Computed values

Calculations on Sn5Ge2Si3 (Imm2, #44) (-1.6% (100) biaxial strain) with r2SCAN (remark: without LO-TO splitting) yield a highest zone-center phonon frequency of 410 cm⁻¹. With PBEsol, we obtain for GaZn2CuSr (Imm2, #44) a lowest optical phonon at the zone centre (negative if imaginary) of 78.43 cm⁻¹. Calculations on Al2ScCNO (R-3m, #166) with rSCAN (remark: doubtful: it includes the strain energy of another functional's geometry) yield a formation energy of -1.88 eV per atom. With r2SCAN, we obtain for Au3AgBa4As2P2 (Imm2, #44) a mean distance from Au to its 3 nearest neighbours of 2.607 Å.